Task: estimate the ωB97M-V//ωB97X-D3(BJ) result for the gas-phase dissociative electron attachment e⁻ + Ir(iPr-amd)(CO)2 → Ir(CO)2 + iPr-amd⁻ (iPr-amd: N,N'-diisopropylacetamidinato) (remark: not checked against measurements).
Answer: thermochemical threshold energy at 0 K 2.46 eV

Task: estimate the HSE06 on r2SCAN+rVV10 geometries result for the 5-cation-layer CeO2(110) slab (fluorite, Fm-3m) in vacuum (clean slab) (remark: not checked against measurements; the k-mesh can miss a band edge).
Answer: ionisation energy (mean of both faces) 5.57 eV, electron affinity (mean of both faces) 2.58 eV and calculated band gap (counting any surface states) 2.99 eV

Task: estimate the HISS result for interstitial hydrogen in amorphous indium gallium oxide (In:Ga = 3:1) (structure 1, 180 atoms per cell, EF = EC, μ = ½E(H2)) (remark: a learned potential made the glass; the activation energy is too high, to judge by measurements; the highest saddle's energy is only estimated).
Answer: lowest formation energy plus long-range migration barrier (charge +1) 0.28 eV

Task: estimate the r2SCAN ΔSCF on r2SCAN+rVV10 geometries result for a C atom (bonded to O and 2 C) of intact adsorbed hexafluoroacetylacetone (enol) on Ir(111), with a quarter layer of O in fcc hollows (2×2) (coverage 0.98 per nm²) (remark: its lab check passed, but had no case like this; a bond of the surface opens).
Answer: core-level C 1s binding energy (from the Fermi level, calibrated to one measured line) 285.43 eV

Task: estimate the r2SCAN result for an O atom (bonded to 2 Ga and 1 Zn; 3.20 Å from the defect) at interstitial H (charge +1; as a hydroxyl; nearest metals Zn at 2.4 Å, In at 2.5 Å, Zn at 2.6 Å, In at 2.7 Å and Ga at 3.0 Å) in a-InGaZnO (In:Ga:Zn = 4:2:3) (remark: such values missed their lab check; a learned potential made the glass).
Answer: quadrupole coupling C_Q of ¹⁷O 5.87 MHz and field-gradient asymmetry η 0.43

Task: estimate the RPBE ΔSCF on r2SCAN+rVV10 geometries result for a C atom (bonded to 3 H and Si; one of 3 alike) of intact adsorbed SiMe3Cl on bare Cu(111) (coverage 1.14 per nm²) (remark: not checked against measurements; the hole is probably overscreened in this small cell).
Answer: core-level C 1s binding-energy shift (relative to C bonded to 3 H and Si in gaseous SiMe3Cl, after adding the adsorbate-free surface's work function) -1.05 eV

Task: estimate the transition-state theory on PBE0-D3(BJ) result for the gas-phase reaction ZnCl(NHiPr) → ZnHCl + HN=CMe2 (remark: not checked against measurements).
Answer: log10 of the high-pressure rate constant in s⁻¹ (200 °C) -5.0, log10 of the high-pressure rate constant in s⁻¹ (300 °C) -1.8 and log10 of the high-pressure rate constant in s⁻¹ (400 °C) 0.4

Q: What does r2SCAN give for Pca2₁ Hf0.5Zr0.5O2 with 6.25% Zn on cation sites, compensated by vacancies on 3.12% of O sites (fully relaxed, one Hf15Zr15Zn2O62 special quasirandom structure (SQS), single-domain, x_1 along the long axis and x_3 along P, with P referenced to fluorite) (remark: not checked against measurements)?
A: The piezoelectric constant e33 is -0.84 C/m², the piezoelectric constant e31 is -1.23 C/m², the piezoelectric constant e32 is -1.28 C/m², the piezoelectric constant e15 is -0.07 C/m² and the piezoelectric constant e24 is 0.70 C/m².